Calculated properties

r²SCAN+U gives VCoO3F (No. 7) a largest atomic magnetic moment of 2.57 μ_B, a magnetisation μ0M of 0.00 T and a magnetic energy difference ΔE = E_other − EFM (lowest-energy other order) of -6 meV per magnetic atom.
r²SCAN+U gives Fe2RbF6 (No. 62) a largest atomic magnetic moment of 4.06 μ_B, a magnetisation μ0M of 0.00 T and a magnetic energy difference ΔE = E_other − EFM (lowest-energy other order) of -34 meV per magnetic atom.
r²SCAN+U+rVV10 gives KCr2F5 (P4/mmm) a largest atomic magnetic moment of 2.89 μ_B, a magnetisation μ0M of 0.00 T and a magnetic energy difference ΔE = E_other − EFM (lowest-energy other order) of -166 meV per magnetic atom.
DFT-r2SCAN predicts that Fe2Sr2O5 (No. 47) has a largest atomic magnetic moment of 3.49 μ_B, a magnetisation μ0M of 0.00 T, an absolute DOS spin polarization at EF of 0.0 % and a magnetic energy difference ΔE = E_other − EFM (lowest-energy other order) of -7.9 meV per magnetic atom. Experimentally, Fe2Sr2O5 (Pnma) has an ordered moment of 4.5 μB (for Fe, 77 K).